Calculated properties

Calculations on the N dopant at the O site of amorphous In-Zn-O with cation ratio In:Zn = 1:2 (at an O site originally bonded to Zn at 1.93 Å, Zn at 2.07 Å, Zn at 2.07 Å, Zn at 2.15 Å, Zn at 2.16 Å) with HISS (remark: a learned potential made the glass; not checked against measurements, and a related check on crystals missed; one site in one model) yield a (+1/-1) level's depth below the conduction band minimum of 1.12 eV and a (+1/-1) level relative to the valence band maximum of 1.79 eV.
With HSE, we obtain for one N atom replacing one O atom in a-InGaZnO4 cooled at a rate of 3 K ps⁻¹ (where the host O had bonds of 1.82 Å to Ga, 1.91 Å to Zn and 2.07 Å to In) (remark: a learned potential made the glass; not checked against measurements, and a related check on crystals missed; the RPA puts such levels lower in energy; one site in one model) a (+1/-1) level's depth below the conduction band minimum of 0.62 eV.
With r²SCAN, we obtain for a-InGaZnO (In:Ga:Zn = 1:2:1) with one O atom replaced by F (O site originally coordinated by two Ga at 1.84 and 1.87 Å and one Zn at 2.33 Å) (remark: a learned potential made the glass; not checked against measurements; one site in one model; in a larger cell the conduction band may take its electrons; includes a lasting rearrangement of the glass) a (+1/-1) level's depth below the conduction band minimum of -0.89 eV.
With HSE06 (relaxed in HSE06), we obtain for a-InGaZnO (In:Ga:Zn = 1:3:6) with one O atom replaced by F (where the host O had one 1.84 Å bond to Ga and three bonds to Zn of 1.99, 2.01 and 2.07 Å) (remark: a learned potential made the glass; not checked against measurements; one site in one model) a (+1/-1) level's depth below the conduction band minimum of -0.51 eV.